Computed values

alpha-Ge, substitutional molybdenum, at the measured lattice, charge 0, spin 1, about Td symmetry, nucleus: Ge with 3 Ge at 2.45 Å and 1 Mo at 2.49 Å, 2.49 Å from the atom with the most spin, mean of 4 alike
functional: HSE06
remark: the isotropic part lacks core polarization
smallest-magnitude principal value of the ⁷³Ge hyperfine tensor: 16.9 MHz
⁷³Ge A-tensor principal component (second largest in magnitude): 16.9 MHz
⁷³Ge principal hyperfine coupling constant (largest in magnitude): 20.5 MHz